Calculations on a (010) film of ScZrZn3 (about 13 Å thick (on the ordered crystal's own axes), with Mg for the outermost Sc) with PBEsol+SOC yield a WF of 3.72 eV. With PET-MAD-S 1.6 (machine-learned potential), we obtain for Ca4TeSF4 (Cmmm, No. 65) a polycrystalline shear wave velocity of 2.831 km s⁻¹ and a Debye temperature from elastic constants of 357.8 K. Calculations on Pb substituting for Ta (site 2 of 5) in Ta11Nb (Cmmm) (4.55% Pb) with HSE yield a density of states N(E) averaged over approximately EF ± 0.4 eV of 0.794 states/eV per atom. Calculations on potassium niobium oxide (KNbO3) (P4mm, No. 99) with CAM-B3LYP yield a calculated largest energy gap near the Fermi level of 5.962 eV and a calculated highest occupied to lowest unoccupied eigenvalue gap of 5.962 eV.